First-principles data

With PBEsol, we obtain for Ga5N2P2Sb (R3m) a volume of 17.9 Å³ per atom.